[MACE-MPA-0 (machine-learned potential)] diniobium carbide(10-10) surface (space group No. 164), d_slab = 13.5 Å: surface energy = 2.7 J/m2
[GGA-PBEsol] CdZn2S2Se (space group No. 156), neutral missing S atom (VS) (next to 1 Cd and 3 Zn), simulation box of 24 atoms: mean radial shift ⟨Δr⟩ of the defect's first neighbours (negative if inward) = -0.153 Å, largest atomic shift in the host crystal = 0.908 Å
[GGA-PBE] karrooite (magnesium dititanate) (space group No. 63), (001)-oriented surface, d_slab = 5.1 Å: ionization potential = 6.0 eV
[SCAN] Ti2NbCN2 (space group No. 71): D(E) averaged from about 0.4 eV below to about 0.4 eV above EF = 0.349 states/eV per atom
[PW91] MnFePdNi(110) surface (space group No. 99), d_slab = 5.7 Å: D(E) averaged from about 0.2 eV below to about 0.2 eV above EF = 0.748 states/eV per atom, spin polarization around the Fermi energy = -54.24 %, largest single-site spin moment (m_max) = 4.225 Bohr magnetons
[MACE-MPA-0 (machine-learned potential)] In2GaAsSb2 (space group No. 44): polycrystalline shear modulus in the Voigt-Reuss-Hill approximation = 19.72 GPa, Hill-averaged Young's modulus = 51.43 GPa, Hill-averaged Poisson ratio = 0.304, Vickers hardness (empirical model) = 2.977 GPa, polycrystalline longitudinal elastic wave velocity vl = 3.609 km s⁻¹, polycrystalline shear wave velocity = 1.915 km s⁻¹
[r2SCAN+rVV10] BeNi (space group Pm-3m), (110) surface, 5.5 Å film: D(E) averaged from about 0.2 eV below to about 0.2 eV above EF = 0.413 states/eV per atom
[DFT-LDA] gamma-gallium selenide, sheet, 1 layer thick: electron effective mass m* = 0.14 m0
[GGA-PBEsol] In2AlP2As (space group No. 156): directionally averaged hole effective mass (harmonic mean) = 0.145 m0, polycrystalline shear modulus in the Voigt-Reuss-Hill approximation = 34.04 GPa, Hill-averaged Young's modulus = 87.70 GPa, stiffness matrix element C11 = 120.1 GPa, stiffness matrix element C12 = 45.73 GPa
[WC] PtPdGe2 (space group Pmc21), (010) surface, 18.8 Å film (remark: doubtful: it includes the strain energy of another functional's geometry): surface energy = 1.9 J/m2
[r2SCAN meta-GGA] B31 nickel monosilicide: D(E) averaged from about 0.4 eV below to about 0.4 eV above EF = 0.268 states/eV per atom
[r2SCAN meta-GGA] wurtzite magnesium telluride (space group No. 186), As atom occupying a Te lattice site (AsTe), 1 out of 18: theoretical widest DOS gap near the Fermi level EF = 2.905 eV, theoretical highest occupied to lowest unoccupied eigenvalue gap = 0.000 eV [experimental value: undoped MgTe (β, wurtzite, P63mc): band gap 3.49 eV (direct)]
[HSE06 hybrid DFT] ordered AlSe0.5S0.5, neutral missing Se atom (VSe) in a sheet, simulation box of 36 atoms (remark: doubtful): ionization potential = 6.0 eV
[GGA-PBE] gold(III) sulfide(010) surface (space group No. 43), d_slab = 10.8 Å: theoretical Eg^dir = 0.320 eV
[r2SCAN meta-GGA] W2MoCrN4 (space group Cm), (010) surface, 7.1 Å film: theoretical band-gap energy = 0.0 eV
[DFT-LDA] La2SO6(001) surface (space group No. 15), d_slab = 8.1 Å: theoretical band-gap energy = 4.1 eV [experimental value: bulk La2SO6 (monoclinic, C2/c): band gap 5.3 eV]